Calculated properties

formula	space group	method	result
orthorhombic As1 Ga1 In3 Sb3	Amm2	PET-MAD-S 1.6 (machine-learned potential)	modulus of rigidity (Hill average) 22.60 GPa; aggregate Young's modulus Y (VRH) 58.40 GPa; Poisson's ratio (Voigt–Reuss–Hill average) 0.292; Vickers hardness predicted by an empirical model 3.412 GPa; longitudinal sound velocity v_l (polycrystalline) 3.711 km/s; transverse acoustic velocity v_T in polycrystalline form 2.011 km/s
rhombohedral B3 Ba3 F3 Hg1 Mg2 O9	R3	SevenNet-0 (machine-learned potential)	modulus of rigidity (Hill average) 18.91 GPa; aggregate Young's modulus Y (VRH) 52.06 GPa; elastic constant C11 100.6 GPa; elastic constant C12 68.12 GPa; elastic constant C13 45.85 GPa; elastic constant C33 112.0 GPa
trigonal Ge1 Hf2 O6	P-3m1	SevenNet-0 (machine-learned potential)	modulus of rigidity (Hill average) 88.85 GPa; aggregate Young's modulus Y (VRH) 233.4 GPa; elastic constant C11 321.1 GPa; elastic constant C12 139.5 GPa; elastic constant C13 169.7 GPa; elastic constant C33 279.6 GPa
Ag3Co	Imm2	MACE-MPA-0 (machine-learned potential)	modulus of rigidity (Hill average) 35.66 GPa; aggregate Young's modulus Y (VRH) 95.67 GPa; Poisson's ratio (Voigt–Reuss–Hill average) 0.342; longitudinal sound velocity v_l (polycrystalline) 3.914 km/s; transverse acoustic velocity v_T in polycrystalline form 1.920 km/s; Debye temperature from elastic constants 252.6 K
orthorhombic Al1 As2 In2 Sb1	Imm2	PET-OMat-S (machine-learned potential)	modulus of rigidity (Hill average) 25.82 GPa; aggregate Young's modulus Y (VRH) 65.79 GPa; Poisson's ratio (Voigt–Reuss–Hill average) 0.274; Vickers hardness predicted by an empirical model 3.899 GPa; longitudinal sound velocity v_l (polycrystalline) 4.104 km/s; transverse acoustic velocity v_T in polycrystalline form 2.290 km/s
CaHfO2S	P4/mmm	SevenNet-l3i5 (machine-learned potential)	modulus of rigidity (Hill average) 63.20 GPa; aggregate Young's modulus Y (VRH) 159.9 GPa; elastic constant C11 344.8 GPa; elastic constant C12 84.78 GPa; elastic constant C13 36.17 GPa; elastic constant C33 135.2 GPa
In2GaAs3	P3m1	PBEsol	modulus of rigidity (Hill average) 29.85 GPa; aggregate Young's modulus Y (VRH) 76.58 GPa; elastic constant C11 102.5 GPa; elastic constant C12 38.04 GPa; elastic constant C13 33.12 GPa; elastic constant C33 114.9 GPa
SrMgSe2	R-3m	PET-MAD-S 1.6 (machine-learned potential)	modulus of rigidity (Hill average) 31.77 GPa; aggregate Young's modulus Y (VRH) 79.88 GPa; elastic constant C11 91.34 GPa; elastic constant C12 36.27 GPa; elastic constant C13 35.07 GPa; elastic constant C33 98.28 GPa